Within r²SCAN, HfTi2Pt4Bi4 (No. 121) is found to have a lowest ω_opt(Γ) (< 0 if imaginary) of 65.05 cm^-1, a mean κ_lat (T = 300 K) of 5.955 W/(m·K), a lattice thermal conductivity perpendicular to the c axis at 300 K of 5.992 W/(m·K), a lattice contribution to the c-axis thermal conductivity at 300 K of 5.880 W/(m·K) and an orientation-averaged phonon thermal conductivity at 300 K for isotopically pure material of 6.002 W/(m·K).
Within GGA-PBEsol, HfTiInAl (P4mm) is found to have a lowest ω_opt(Γ) (< 0 if imaginary) of 92.86 cm^-1, a basal-plane ρ_e-ph at 300 K of 16.19 μΩ·cm, a ρ_c (phonon-limited, 300 K) of 73.59 μΩ·cm, a λ_e-ph of 0.349 and an electronic MFP λ_e (T = 300 K) of 5.623 nm.